Simulation summary

Crystal  Symmetry  Case  Functional  On-site force constant of Mo (softest direction) [eV/Å²]  On-site force constant of Mo (intermediate direction) [eV/Å²]  On-site force constant of Mo (stiffest direction) [eV/Å²]
rutile tin(IV) oxide  P4_2/mnm  molybdenum atom occupying a tin lattice site, defect charge of +2  r2SCAN  23.5  27.8  38.4
α-Al2O3  R-3c  Mo on Al's site, neutral, 3 unpaired electrons  r2SCAN  30.8  35.8  35.8